DFT results

ZrRhNiCu (space group Pmmm) | PBEsol+DMFT | largest lasting moment of a d shell in the paramagnet: 0.036 μB | largest instantaneous moment of a d shell: 1.176 μB | mass enhancement of the quasiparticles: 1.073
NiB4 (space group R-3m), (0001) biaxial strain, ε = -1% | r2SCAN | lattice constant a: 2.874 Å | lattice constant c: 15.05 Å | density: 4.717 g/cm³ | mean distance to the nearest neighbour: 1.755 Å | shortest distance from B to its first shell of neighbours: 1.673 Å | longest distance from B to its first shell of neighbours: 2.086 Å